When monoclinic Ge<sub>2</sub>BiSb<sub>3</sub>Te<sub>4</sub>Se<sub>4</sub> in Cm is calculated with PET-OMAD-S (machine-learned potential), the average volume per atom is 29.1 Å³/atom.
When orthorhombic tridymite (SiO<sub>2</sub>) in C222<sub>1</sub> (uniaxial strain ε = +1.5% along [010]) is calculated with DFT (PBEsol), the conduction-band effective mass is 0.56 mₑ. Measurements on SiO2 (amorphous) find an electron mass of 0.5 m_e (film, tunnelling effective mass, thermally grown thin oxide, Fowler-Nordheim tunnelling).
We ran DFT (PBEsol) on 4H-SiC in P63mc and found that its enthalpy of formation is -0.25 eV per atom. Experiment gives SiC (P63mc) a formation enthalpy of -66.6 kJ/mol (4H).
We ran SevenNet-0 (machine-learned potential) on hexagonal MoB<sub>2</sub> in P6<sub>3</sub>/mmc (remark: without LO-TO splitting) and found that its highest phonon wavenumber at q = 0 (without LO–TO splitting) is 859 cm⁻¹.
We ran DFT (PBE) on rhombohedral Al<sub>3</sub>YN<sub>4</sub> in R-3m and found that its calculated density is 4.697 g/cc, its mean NN distance is 2.124 Å, its cell length a is 3.047 Å, its cell length c is 59.59 Å and its ⟨d<sub>NN</sub>⟩ (Al site, 6-fold coordination) is 2.103 Å.
When ZnCaSi<sub>2</sub>O<sub>6</sub> clinopyroxene ([100]–[010] shear strain: +2.25%) is calculated with DFT (r2SCAN), the reciprocal of the direction-averaged inverse hole effective mass is 2.543 mₑ, the strain energy is 1.000 meV/atom and the σ<sub>shear</sub> is 1.280 GPa.
We ran DFT (r2SCAN) on rhombohedral Al<sub>3</sub>Pt in R-3m and found that its density of states within about 0.2 eV of the Fermi energy is 0.260 states/eV per atom and its average electron speed at the Fermi level is 7.703 10⁵ m/s.
When inverse spinel Ga<sub>2</sub>MgO<sub>4</sub> in Imma is calculated with GLLB-SC, the calculated minimum vertical band gap is 5.115 eV.